Computed values

| formula | symmetry | theory | surface formation energy [J m⁻²] |
|---|---|---|---|
| orthorhombic BiS₂(130) slab | Cmc2₁ | r²SCAN+rVV10 | 0.5 |
| A-type La₂O₃(011̄1) slab | - | r²SCAN+rVV10 | 0.9 |